Q: What does DFT (PBEsol) give for Pd-site Cd in tetragonal TiPd2 (space group I4/mmm) (substitution level 1/18)?
A: The substitution energy is 0.30 eV.

Q: What does PET-OMAD-S (machine-learned potential) give for hexagonal TaIrRh (space group P63/mmc) (remark: without LO-TO splitting)?
A: The top optical phonon is 226 cm-1.

Q: What does PET-OMAD-S (machine-learned potential) give for monoclinic W3Si5Ge (space group C2)?
A: The transverse speed of sound in a polycrystal is 3.556 km/s and the elastic Debye temperature is 492.1 K.

Q: What does HSE06 hybrid DFT give for the (110) surface of NbW2Mo (space group Fm-3m) (6.7 Å film) (remark: doubtful: it includes the strain energy of another functional's geometry)?
A: The surface energy is 3.50 J/m2.

Task: estimate the GAM result for SnGe13 (space group Cm).
Answer: calculated gap between filled and empty levels 0.000 eV

Q: What does r²SCAN+D3(BJ) give for a neutral Se-on-S antisite defect (site 2 of 2) in trigonal Hf4S2Se5Te (space group P3m1) (simulation box of 48 atoms)?
A: The mean outward shift of the defect site's first shell of neighbours is 0.035 Å and the largest shift of a host atom is 0.043 Å.

Q: What does r2SCAN meta-GGA give for tetragonal SrMg6Ga2 (space group P4/mmm)?
A: The lattice constant a is 4.573 Å and the lattice constant c is 10.10 Å.

Task: estimate the HSE06 hybrid DFT result for rhombohedral BeZn4S3Te2 (space group R3m).
Answer: energy of formation -0.71 eV/atom

Q: What does r2SCAN meta-GGA give for Mg-site In in tetragonal CsMg4Bi3 (space group P4/mmm) (substitution level 1/16) (remark: doubtful: the k-mesh, or the interpolation on it, may be too coarse)?
A: The substitution energy is 1.03 eV.

Q: What does DFT (PBEsol) give for monoclinic LuScNb2O8 (space group P2)?
A: The hole mass (harmonic mean over directions) is 2.309 m_e.

Q: What does BEEF-vdW give for monoclinic Co4Pd3Pt (space group Cm)?
A: The net moment is 1.10 μB/atom.

Task: estimate the r2SCAN meta-GGA result for a neutral In vacancy (site 1 of 4) in In4Al2N5As (space group Cm) (36-atom cell).
Answer: mean outward shift of the defect site's first shell of neighbours 0.379 Å and largest shift of a host atom 0.760 Å

Q: What does r²SCAN+rVV10 give for triclinic CoPtSe4 (space group P1)?
A: The density of states within about 0.4 eV of the Fermi level is 0.370 states/eV per atom.

Task: estimate the HSE06 hybrid DFT result for a (110) slab of Ir2CoGe4 (slab thickness of about 10 Å, indexed in the ordered cell, Ge atoms nearest the surface replaced with Al).
Answer: density of states within about 0.2 eV of the Fermi level 0.378 states/eV per atom

Q: What does r²SCAN+rVV10 give for the (100) surface of Sc6BiSe3 (space group P21/m) (10.0 Å film)?
A: The work function is 3.11 eV.

Q: What does r2SCAN meta-GGA give for a neutral O vacancy defect (site 4 of 6) in orthorhombic Ta2NbVO10 (space group Amm2) (simulation box of 28 atoms)?
A: The net spin moment of the cell is 2 μB and the largest spin moment on one atom is 0.751 μB.

Task: estimate the r²SCAN+D3(BJ) result for Te-site Bi (site 4 of 4) in rhombohedral ordered Hg0.25Zn0.75Te (space group R3m) (substitution level 1/16) (remark: doubtful: it includes the strain energy of another functional's geometry).
Answer: substitution energy 1.94 eV

Task: estimate the PET-OMat-S+D3(BJ) (machine-learned potential) result for the rhombohedral PdZnF6(11-20) surface (space group R-3) (12.5 Å thick film).
Answer: surface energy 0.83 J/m2

Task: estimate the BEEF-vdW result for neutral Cl at an interstitial site in cubic Cu3AsS4 (space group P-43m) (simulation box of 32 atoms).
Answer: density of states within about 0.4 eV of the Fermi level 0.341 states/eV per atom

Task: estimate the r2SCAN meta-GGA result for the tetragonal V8Mo(100) surface (space group I4/mmm) (13.4 Å thick film).
Answer: surface energy 2.71 J/m2

Task: estimate the SevenNet-0 (machine-learned potential) result for trigonal Ni2CuIn2 (space group P3m1) (remark: without LO-TO splitting).
Answer: top optical phonon 229 cm-1

Task: estimate the r²SCAN+D3(BJ)-ATM result for N-site C in hexagonal Y2SnN (space group P63/mmc) (substitution level 1/8).
Answer: density of states within about 0.4 eV of the Fermi level 0.333 states/eV per atom

Q: What does HSE06 hybrid DFT give for the (010) surface of VWAsP (space group Pmn21) (17.1 Å film)?
A: The density of states within about 0.2 eV of the Fermi level is 0.360 states/eV per atom.

Q: What does r2SCAN meta-GGA give for a neutral Al vacancy defect (4-fold site) in trigonal RhZn2Al6 (space group P31m) (simulation box of 27 atoms)?
A: The density of states within about 0.4 eV of the Fermi level is 0.361 states/eV per atom.